First-principles data

formula & system & theory & remark & energy of the reaction's starting structure, taking the isolated uncharged passivated site plus NH$_{3}$ in vacuum as zero [eV] & E(TS) w.r.t. isolated passivated site (q = 0) + gas-phase NH$_{3}$ [eV] & product-state energy referenced to the isolated neutral passivated defect and gaseous NH$_{3}$ [eV] \\
\hline
three-coordinated Si dangling-bond site (all three neighbours O) near the interface of SiO$_{2}$ on a Si(001) substrate, interface model 2 & 2.6 Å into the amorphous SiO2 from interface 1, total charge 0, reaction: Si-H + NH3 → Si-NH2 + H2 & r²SCAN & one path at one site in one model; not checked against measurements & -0.19 & 1.98 & -0.37 \\